Si dangling bond with three Si back-bonds in the near-interface region of Si(001) covered by HfO$_2$, 0.7 Å into the Si from interface 2, the lower (001) face of Si against HfO2, total charge -1, reaction: Si-H → H in one of that atom's back bonds by HSE06 + transition-state theory with a kT/h prefactor (remark: one path at one site in one model; a carrier stays in the bands, so the reacting atoms have another charge; this method missed its lab check) -> log10 of the zero-point-corrected forward rate per second (at 125 °C) -5.6, log10 of the zero-point-corrected forward rate per second (at 400 °C) 2.2, log10 of the zero-point-corrected reverse rate per second (at 125 °C) 6.0, log10 of the zero-point-corrected reverse rate per second (at 400 °C) 9.1